AlTcGe [P4/mmm], (110) face
functional: r²SCAN
WF: 4.26 eV